crystal  system  theory  remark  result
Si(nPr)(OMe)3 adsorbed on dried amorphous SiO2, with strained, exposed Si and 1.4 free OH per nm²  molecular adsorption, coverage 0.69 nm⁻²  RPBE-D3//r²SCAN+rVV10  the same calculation in r2SCAN+rVV10 missed its lab check; one small patch, and a learned potential made the glass; the surface is metastable, as it has a lower form  E$_{ad}$ (negative values indicate attraction to the surface) -1.55 eV
amorphous InGaZnO4 of low density (5.24 g/cm³)  Zn atom (bonded to 4 O at 1.86 to 2.37 Å), defect-free, quenched sample 6  LAK on r²SCAN geometries  such values missed their lab check; a learned potential made the glass  ⁶⁷Zn NMR quadrupolar coupling parameter C_Q 37.2 MHz
hydroxylated m-HfO$_{2}$(-111) with 2.3 terminal and 2.3 bridging OH groups per nm²  band of the O-H stretch of weakly hydrogen-bonded OH bonded to Hf (the lower in wavenumber of 2 such; one mode per cell) at the reacting site after the step O-H* + HfI4 → O-HfI3* + HI, slab model with a cell area of 1.3 nm²  r²SCAN+rVV10  such values missed their lab check in r2SCAN+rVV10; the product may have lower forms  harm. freq. 3687 1/cm; vibrational wavenumber in the harmonic approximation with hydrogen exchanged for deuterium 2684 1/cm